Task: estimate the r²SCAN + spin-orbit coupling result for mobile holes (h⁺) in stannite CuZn2InSe4 (remark: The undoped crystal's own electrons and holes change the coefficient by 10 μV/K or more up to 10¹⁸ per cm³ at 600 K and up to 10¹⁹ at 900 K, and the second set's often at heavier doping and lower temperature too. Those values, of which some even have their sign reversed, hang on the gap, and on giving electrons and holes the same relaxation time. r2SCAN usually makes a gap too narrow. HSE06 gives these bands a gap of 1.37 eV).
Answer: thermoelectric power at 900 K and a carrier density of 1e+18 cm⁻³ -44 μV K⁻¹, thermoelectric power at 900 K and a carrier density of 1e+19 cm⁻³ 512 μV K⁻¹, thermoelectric power at 900 K and a carrier density of 1e+20 cm⁻³ 349 μV K⁻¹ and thermoelectric power at 900 K and a carrier density of 1e+21 cm⁻³ 170 μV K⁻¹

Q: What does r²SCAN + spin-orbit coupling give for n-type carriers in Sc3TaO7 [No. 20]?
A: The maximum S²σ/τ at 300 K is 8.1 ×10¹⁰ W/(m K² s), the maximum S²σ/τ at 600 K is 15 ×10¹⁰ W/(m K² s) and the maximum S²σ/τ at 900 K is 16 ×10¹⁰ W/(m K² s).

Q: What does r²SCAN+rVV10 and r²SCAN give for Ag2HgSI2 [No. 36]?
A: The main Raman peak position is 286 cm⁻¹, the percentage contribution of the strongest mode to the total integrated Raman intensity is 48, the Raman efficiency of the strongest peak is 2200 ×10⁻⁹ per cm per sr, the total Raman scattering efficiency S is 4600 ×10⁻⁹ per cm per sr and the average electronic permittivity ε_el is 5.51.

Task: estimate the r2SCAN result for Ti3Se2 [No. 139].
Answer: plasma energy ħω_p 2.9 eV, v_F,rms 0.40 ×10⁶ m/s, Allen–Dynes logarithmically averaged phonon energy 20 meV, λ-weighted rms phonon frequency √⟨ω²⟩ 23 meV, EPC constant λ × second moment of the phonon energy ⟨ω²⟩ 130 meV² and median phonon energy weighted by α²F(ω)/ω 19 meV

Task: estimate the r2SCAN result for SbO2F [No. 9] (remark: signs depend on the cell's orientation).
Answer: e11 component of the piezoelectric stress tensor -0.03 C m⁻², e12 component of the piezoelectric stress tensor 0.09 C m⁻², e13 component of the piezoelectric stress tensor -0.08 C m⁻², e15 component of the piezoelectric stress tensor -0.25 C m⁻², e24 component of the piezoelectric stress tensor 0.04 C m⁻² and e26 component of the piezoelectric stress tensor 0.25 C m⁻²

Task: estimate the r2SCAN result for Ba3(PSe4)(PO4) [No. 2].
Answer: maximum polar-mode LO frequency ω_LO 1083 cm⁻¹

Q: What does HSE06 give for NiC4O4·4H2O [C2/c]?
A: The ε_∞ is 2.64, the refractive index n is 1.62, the birefringence is 0.269, the sub-bandgap reflectance is 0.057 and the electronic contribution to the polarizability is 15.8 Å³ per formula unit.

Task: estimate the r²SCAN + spin-orbit coupling result for n-type carriers in ordered Mg0.5Cd0.5Se0.5S0.5 [No. 156].
Answer: thermoelectric power at 300 K and a carrier density of 1e+18 cm⁻³ -280 μV K⁻¹, thermoelectric power at 300 K and a carrier density of 1e+19 cm⁻³ -111 μV K⁻¹ and thermoelectric power at 300 K and a carrier density of 1e+20 cm⁻³ -29 μV K⁻¹

Q: What does r²SCAN + spin-orbit coupling give for n-type carriers in Zr3SnO8 [No. 121]?
A: The thermoelectric power at 300 K and a carrier density of 1e+18 cm⁻³ is -529 μV K⁻¹, the thermoelectric power at 300 K and a carrier density of 1e+19 cm⁻³ is -335 μV K⁻¹, the thermoelectric power at 300 K and a carrier density of 1e+20 cm⁻³ is -175 μV K⁻¹ and the thermoelectric power at 300 K and a carrier density of 1e+21 cm⁻³ is -104 μV K⁻¹.

Task: estimate the r2SCAN result for Ba2NbO(PO4)2F [P21].
Answer: elastic modulus c11 99.8 GPa, elastic modulus c12 23.5 GPa, elastic modulus c13 31.3 GPa, elastic modulus c22 71.1 GPa, elastic modulus c23 26.5 GPa and elastic modulus c33 100 GPa

Task: estimate the r2SCAN result for Ti5Ge4 [No. 62] (temperature: 300 K).
Answer: median phonon mean free path for heat conduction 41 nm, median v_g of heat-carrying phonons 3.4 km s⁻¹ and median relaxation time of heat-carrying phonons 11 ps

Task: estimate the r2SCAN result for La2N2S [No. 15] (temperature: 600 K).
Answer: a-axis lattice thermal conductivity 1.6 W/m·K, κ_L,b 1.8 W/m·K and lattice part of the thermal conductivity along c 1.8 W/m·K

Task: estimate the HSE06 + spin-orbit coupling result for mobile holes (h⁺) in La3YZr4O14 [No. 166].
Answer: thermoelectric power at 600 K and a carrier density of 1e+18 cm⁻³ 790 μV K⁻¹, thermoelectric power at 600 K and a carrier density of 1e+19 cm⁻³ 592 μV K⁻¹, thermoelectric power at 600 K and a carrier density of 1e+20 cm⁻³ 394 μV K⁻¹ and thermoelectric power at 600 K and a carrier density of 1e+21 cm⁻³ 196 μV K⁻¹

Task: estimate the r2SCAN result for CaBe(PO4)F [P21/c].
Answer: rms atomic displacement of calcium per Cartesian direction at 298 K 0.082 angstrom, rms atomic displacement of beryllium per Cartesian direction at 298 K 0.078 angstrom, rms atomic displacement of phosphorus per Cartesian direction at 298 K 0.064 angstrom, rms atomic displacement of oxygen per Cartesian direction at 298 K 0.085 angstrom and rms atomic displacement of fluorine per Cartesian direction at 298 K 0.095 angstrom

Q: What does r2SCAN give for Rb3NaW2O8 [P-3m1]?
A: The formation enthalpy is -2.36 eV/atom.

Task: estimate the r²SCAN+U result for Ca2MnTa2O8 [No. 15] (temperature: 300 K).
Answer: intragranular κ_lat along the a axis (grain size 100 nm) 1.6 W/m·K, lattice thermal conductivity along the b axis within a single 100 nm grain 1.5 W/m·K and intragrain lattice thermal conductivity along c for a grain size of 100 nm 2.4 W/m·K

Task: estimate the r2SCAN result for tantalum arsenide [No. 109].
Answer: average linear thermal expansion coefficient at 100 K 3.6 10⁻⁶/K, average linear thermal expansion coefficient at 200 K 5.5 10⁻⁶/K, average linear thermal expansion coefficient at 300 K 6.0 10⁻⁶/K, average linear thermal expansion coefficient at 400 K 6.2 10⁻⁶/K, average linear thermal expansion coefficient at 500 K 6.4 10⁻⁶/K and average linear thermal expansion coefficient at 700 K 6.5 10⁻⁶/K

Q: What does r2SCAN give for Li7SbO6 [No. 146]?
A: The main Raman peak position is 700 cm⁻¹, the percentage contribution of the strongest mode to the total integrated Raman intensity is 38, the Raman efficiency of the strongest peak is 60 ×10⁻⁹ per cm per sr, the total Raman scattering efficiency S is 160 ×10⁻⁹ per cm per sr and the average electronic permittivity ε_el is 2.98.

Task: estimate the r2SCAN result for okayamalite (Ca2SiB2O7).
Answer: highest electromechanical coupling k² in the thickness-shear mode 0.4 %, max. e31,f (clamped film) 0.18 C m⁻² and energy harvesting figure of merit in the optimum orientation 0.4 GPa

Task: estimate the HSE06 + spin-orbit coupling result for n-type carriers in BaSi6N8 [No. 44].
Answer: thermoelectric power at 600 K and a carrier density of 1e+18 cm⁻³ -656 μV K⁻¹, thermoelectric power at 600 K and a carrier density of 1e+19 cm⁻³ -458 μV K⁻¹, thermoelectric power at 600 K and a carrier density of 1e+20 cm⁻³ -263 μV K⁻¹ and thermoelectric power at 600 K and a carrier density of 1e+21 cm⁻³ -90 μV K⁻¹

Task: estimate the r²SCAN and r²SCAN+rVV10 result for Mg2CdSe3 [Cc].
Answer: maximum Pockels coefficient r_max 2.10 pm/V, maximum n³r 22.4 pm/V and maximum electro-optic figure of merit n³r/ε (ε along the field) 2.98 pm/V

Task: estimate the r2SCAN result for Ba2MoO5 [Pna21] (remark: signs depend on the cell's orientation).
Answer: r33^el -0.33 pm/V, r13^el -0.34 pm/V, r23^el 0.16 pm/V, r42^el 0.15 pm/V and r51^el -0.32 pm/V

Task: estimate the r2SCAN result for Li2ZnGeS4 [No. 7].
Answer: elastic modulus c46 -0.4 GPa

Task: estimate the r²SCAN + spin-orbit coupling result for holes in La2Ti2O5S2 [I4/mmm] (remark: The undoped crystal's own electrons and holes change the coefficient by 10 μV/K or more up to 10¹⁸ per cm³ at 900 K, and the second set's often at heavier doping and lower temperature too. Those values hang on the gap, and on giving electrons and holes the same relaxation time. r2SCAN usually makes a gap too narrow. HSE06 gives these bands a gap of 1.98 eV).
Answer: maximum S²σ/τ at 300 K 4.8 ×10¹⁰ W/(m K² s), maximum S²σ/τ at 600 K 20 ×10¹⁰ W/(m K² s) and maximum S²σ/τ at 900 K 41 ×10¹⁰ W/(m K² s)